r²SCAN gives Zr₂MoSi₆ (zirconium molybdenum silicide) (space group C222) an electronic DOS in a window of about ±0.2 eV centered on the Fermi energy of 0.240 states/eV per atom.
WC predicts that intermetallic Mg₂Rh (space group C2/c) has an electronic DOS in a window of about ±0.2 eV centered on the Fermi energy of 0.446 states/eV per atom.
GGA-PBEsol predicts that intermetallic Pt₃In₄ (space group R3̄m) has an electronic DOS in a window of about ±0.2 eV centered on the Fermi energy of 0.371 states/eV per atom.
WC gives intermetallic TiNbRu₂ (space group P4/mmm) (+3.6% shear strain between [100] and [001]) an electronic DOS in a window of about ±0.2 eV centered on the Fermi energy of 1.066 states/eV per atom and an average Fermi velocity of 3.118 10⁵ m/s.
r²SCAN predicts that Ta₃Sb₂ (tantalum antimonide) (space group R3̄m) has an electronic DOS in a window of about ±0.2 eV centered on the Fermi energy of 0.548 states/eV per atom.
vdW-DF-cx predicts that Ta2Mo2CN3 (space group Pmm2) has an electronic DOS in a window of about ±0.2 eV centered on the Fermi energy of 0.346 states/eV per atom.
HSE06 gives intermetallic Ni₅Al₃ (space group Cmmm) (+2% biaxial strain in the (100) plane) an electronic DOS in a window of about ±0.2 eV centered on the Fermi energy of 0.358 states/eV per atom, an elastic strain energy of 5.541 meV per atom and a mean in-plane stress σ_∥ (positive = tensile) of 3.681 GPa.
r2SCAN+SOC gives Co₄ZrTaSi₄ (cobalt zirconium tantalum silicide) (space group Cmmm) (-0.8% biaxial strain in the (001) plane) an electronic DOS in a window of about ±0.2 eV centered on the Fermi energy of 0.404 states/eV per atom, an elastic strain energy of 2.474 meV per atom and a mean in-plane stress σ_∥ (positive = tensile) of -3.886 GPa.
r²SCAN predicts that intermetallic ScIrCoGa (space group F4̄3m) has an electronic DOS in a window of about ±0.2 eV centered on the Fermi energy of 0.225 states/eV per atom, an average Fermi velocity of 3.150 10⁵ m/s, a direction-averaged ω_p of 2.251 eV and a ⟨ρλ⟩ (orientational average) of 50.35 10⁻¹⁶ Ω m².
vdW-DF-cx predicts that LaTi2NiPd (space group I4mm) has an electronic DOS in a window of about ±0.2 eV centered on the Fermi energy of 0.965 states/eV per atom.
LDA predicts that intermetallic HfMnAu₄ (space group P4/mmm) (at 8 GPa) has an electronic DOS in a window of about ±0.2 eV centered on the Fermi energy of 0.435 states/eV per atom, a near-E_F spin polarization of 18.65 % and a largest atomic spin magnetic moment of 3.687 Bohr magnetons.
LDA+SOC gives intermetallic CuAl₇ (space group P4/mmm) (on the lattice of AgAl7) (remark: doubtful) an electronic DOS in a window of about ±0.2 eV centered on the Fermi energy of 0.378 states/eV per atom.
HSE03+SOC gives intermetallic Au₂AgAl (space group Cmmm) an electronic DOS in a window of about ±0.2 eV centered on the Fermi energy of 0.236 states/eV per atom and an average Fermi velocity of 11.54 10⁵ m/s.
BLYP gives CdPtSn₂O₆ (cadmium platinum tin oxide) (space group Cmmm) an electronic DOS in a window of about ±0.2 eV centered on the Fermi energy of 0.101 states/eV per atom.
r²SCAN predicts that LuPd2Sn (space group Fm-3m) (+0.75% shear strain between [001] and [110]) has an electronic DOS in a window of about ±0.2 eV centered on the Fermi energy of 0.410 states/eV per atom, an average Fermi velocity of 6.104 10⁵ m/s, a direction-averaged ω_p of 4.922 eV, a ⟨ρλ⟩ (orientational average) of 13.60 10⁻¹⁶ Ω m², an elastic strain energy of 0.128 meV per atom and a τ of 0.296 GPa.
r2SCAN+SOC predicts that AlRuAs (aluminum ruthenium arsenide) (space group P4/nmm) (on the lattice of MgRuAs) has an electronic DOS in a window of about ±0.2 eV centered on the Fermi energy of 0.233 states/eV per atom.